Calculated properties

Task: estimate the HSE06 result for a scandium substitutional on aluminum (Sc$_{\mathrm{Al}}$) in α-alumina in R$\bar{3}$c (charge state -1, 1 unpaired electron).
Answer: nearest-neighbor Sc–O distance 2.00 angstrom, k$_{stretch}$(Sc–O) for the nearest O 10.8 eV/Å², d(Sc–O) for the 2nd closest O atom 2.05 angstrom, radial Sc–O force constant k$_r$ (2nd closest neighbouring O atom) 10.0 eV/Å², separation between scandium and its 3rd closest neighbouring oxygen atom 2.06 angstrom and Sc–O stretching force constant for the 3rd nearest O atom 9.0 eV/Å²